DFT results

| formula | space group | system | method | remark | result |
|---|---|---|---|---|---|
| In5GaP4Sb2 | C222 | neutral In vacancy (site 3 of 3), 24-atom cell, from the pure elements | SevenNet-l3i5+D3(BJ) (machine-learned potential) | - | defect formation energy 2.91 eV |
| Hf6PtBi | No. 200 | neutral bismuth on the hafnium site (Bi_Hf), simulation box of 32 atoms | DFT-PBEsol | - | density of states N(E) averaged over approximately E_F ± 0.4 eV 0.827 states/eV per atom |
| Sc2Rh3Ga | P-3m1 | (10-10) surface, 3.8 Å film | vdW-DF2 | - | calculated energy band gap 0.00 eV |
| Ta3Mo8(110) slab | No. 12 | film thickness 8.3 Å | hybrid DFT (HSE06) | - | vacuum work function 3.95 eV |
| Ca3Zn2As4 | No. 12 | - | DFT-PBEsol | - | density of states N(E) averaged over approximately E_F ± 0.2 eV 0.147 states/eV per atom |
| Ca3YNi8 | Cm | neutral Y-on-Ca antisite (next to 3 Ca, 12 Ni and 1 Y), 36-atom cell | hybrid DFT (HSE06) | - | density of states N(E) averaged over approximately E_F ± 0.4 eV 0.532 states/eV per atom |
| NbIr | P21/m | (001) surface, 4.9 Å film | hybrid DFT (HSE06) | doubtful | vacuum work function 4.30 eV |
| NbRu2NiAl2(010) slab | No. 38 | film thickness 8.4 Å | DFT (r2SCAN) | - | average nearest-neighbor distance ⟨d_NN⟩ 2.545 angstrom; height difference between the highest and lowest nuclei in the film 6.473 angstrom; shortest interatomic distance 2.475 angstrom |
| Rb2Na2ThO4 | C2/m | Ca substituting for Na, 1 in 6 | r²SCAN+rVV10 | - | energy of substitution -1.31 eV |
| TlTaSe3(001) slab | No. 62 | film thickness 14.7 Å | r²SCAN+D3(BJ)-ATM | - | calculated energy band gap 0.54 eV |
| Ti5Ru6Sb | No. 71 | - | hybrid DFT (HSE06) | doubtful: the average over energy may be far from the value at the Fermi level itself, and can even change the other way | density of states N(E) averaged over approximately E_F ± 0.4 eV 0.434 states/eV per atom |
| GdCuOSe | No. 129 | - | vdW-DF2 | - | largest on-site spin moment 6.731 μB |
| C15 TbAl2 | - | yttrium dopant on a terbium site (Y_Tb), 1 of 8 replaced | hybrid DFT (HSE06) | - | density of states N(E) averaged over approximately E_F ± 0.4 eV 0.723 states/eV per atom; spin polarization near the Fermi level -53.12 %; net spin magnetic moment per cell 44.9 μB; largest on-site spin moment 6.256 μB |
| ScAsTe(100) slab | No. 129 | film thickness 7.8 Å | DFT (r2SCAN) | - | vacuum work function 4.93 eV |
| Ba3Rh2BiO9 | P-3m1 | neutral Rh vacancy, 30-atom cell, from the pure elements | DFT (LDA) | doubtful: it includes the strain energy of another functional's geometry | defect formation energy 4.47 eV |
| Nb2Pt3S8Se2 | P-3m1 | neutral S-on-Nb antisite, 45-atom cell, from the pure elements | SevenNet-0 (machine-learned potential) | doubtful: it includes the strain energy of another functional's geometry | defect formation energy 3.59 eV |